Computed values

With transition-state theory on rev-vdW-DF2//r2SCAN+rVV10, we obtain for the reaction O-SiH2I* + O3 → O-SiHI(OOOH)* (oxidant's insertion; following O-H* + SiH2I2 → O-SiH2I* + HI; the grafted Si is bonded to one O of the surface) on hydroxylated α-cristobalite SiO2(101) with 4.9 single silanols per nm² (surface supercell of 1.63 nm²) (remark: not checked against measurements; its electronic state is in doubt; one determinant describes ozone poorly) a log10 of the rate constant of crossing the barrier in s⁻¹ (from the adsorbed state, 300 °C) of 10.4 and a log10 of the rate constant of crossing the barrier in s⁻¹ (from the adsorbed state, 400 °C) of 10.8.

With transition-state theory on rev-vdW-DF2//r2SCAN+rVV10, we obtain for the reaction SiCl3* + H* → SiCl2* + HCl(g) (elimination from an adsorbed fragment; the group's Cl leaves with the other site's H, and its Si atom bonds to that site) at two bonded surface atoms (Si-SiCl3 and Si-H) on otherwise H-covered Si(110) (1.25 nm² cell) (remark: not checked against measurements) a log10 of the rate constant of crossing the barrier in s⁻¹ (400 °C) of -7.0, a log10 of the rate constant of crossing the barrier in s⁻¹ (600 °C) of -2.2, a log10 of the rate constant of crossing the barrier in s⁻¹ (800 °C) of 0.7 and a log10 of the rate constant of crossing the barrier in s⁻¹ (1000 °C) of 2.8.

Calculations on the reaction SnCl2(g) + H* → SnHCl2* (insertion in a surface bond) at a surface Ge atom next to Ge on H-saturated Si(001)-(2×1) surface (simulation cell of area 2.36 nm²) with transition-state theory on rev-vdW-DF2//r2SCAN+rVV10 (remark: not checked against measurements) yield a log10 of the rate constant of crossing the barrier in s⁻¹ (from the adsorbed state, 800 °C) of 6.7 and a log10 of the rate constant of crossing the barrier in s⁻¹ (from the adsorbed state, 1000 °C) of 7.7.

Calculations on the reaction SiH4(g) → SiH3* + H* (dissociative adsorption) at the two atoms of one dimer (bare Si and bare Si) on clean Si(001)-2×1 with a single As atom at the nearest non-bonded equivalent surface site (surface supercell of 2.36 nm²) with transition-state theory on rev-vdW-DF2//r2SCAN+rVV10 (remark: r2SCAN+rVV10 missed its lab check on barriers) yield a log10 of the rate constant of crossing the barrier in s⁻¹ (from the adsorbed state, 800 °C) of 10.4 and a log10 of the rate constant of crossing the barrier in s⁻¹ (from the adsorbed state, 1000 °C) of 10.7.

With transition-state theory on r2SCAN+rVV10, we obtain for the reaction N-H* + CoCp2 → N-Co(C5H5)* + CpH (first ligand exchange) on β-Si3N4(0001) with 6.0 NH2 and 6.0 NH per nm² (1.50 nm² cell) (remark: this method missed its lab check on barriers; a spin crossing wasn't calculated) a log10 of the rate constant of crossing the barrier in s⁻¹ (from the adsorbed state, 100 °C) of -12.9, a log10 of the rate constant of crossing the barrier in s⁻¹ (from the adsorbed state, 200 °C) of -7.6, a log10 of the rate constant of crossing the barrier in s⁻¹ (from the adsorbed state, 300 °C) of -4.1 and a log10 of the rate constant of crossing the barrier in s⁻¹ (from the adsorbed state, 400 °C) of -1.7.

With transition-state theory on r2SCAN+rVV10, we obtain for the reaction OH* + H* → O* + H2(g) (elimination from an adsorbed fragment; the group's H leaves with the other site's H) at two neighbouring top atoms (Ga-OH and Ga-H) on GaN(0001) with H background coverage around the reaction site (H on 3 of every 4 surface atoms, 1.05 nm² slab cell) (remark: not checked against measurements; the surface rearranged as it relaxed) a log10 of the rate constant of crossing the barrier in s⁻¹ (700 °C) of 5.0, a log10 of the rate constant of crossing the barrier in s⁻¹ (900 °C) of 6.2 and a log10 of the rate constant of crossing the barrier in s⁻¹ (1100 °C) of 7.0.

Calculations on the reaction CH3* + H* → CH4(g) (recombinative desorption) at two bonded surface atoms (Ge-CH3 and Sn-H) on otherwise H-terminated Ge(110) (surface supercell of 1.36 nm²) with transition-state theory on rev-vdW-DF2//r2SCAN+rVV10 (remark: r2SCAN+rVV10 missed its lab check on barriers; a higher saddle may lie on the way; the surface rearranged as it relaxed) yield a log10 of the rate constant of crossing the barrier in s⁻¹ (300 °C) of -2.3, a log10 of the rate constant of crossing the barrier in s⁻¹ (400 °C) of 0.0 and a log10 of the rate constant of crossing the barrier in s⁻¹ (500 °C) of 1.8.

With transition-state theory on RPBE//r2SCAN+rVV10, we obtain for the reaction SiH2* → Si* + H2(g) (elimination from an adsorbed fragment; the group's H leaves with one of its own H atoms) bridging neighbouring atoms of two dimers in one row (Ge and Ge) on otherwise clean Ge(001)-2×1 (2.56 nm² cell) (remark: not checked against measurements) a log10 of the rate constant of crossing the barrier in s⁻¹ (300 °C) of -1.7, a log10 of the rate constant of crossing the barrier in s⁻¹ (400 °C) of 0.6 and a log10 of the rate constant of crossing the barrier in s⁻¹ (500 °C) of 2.3.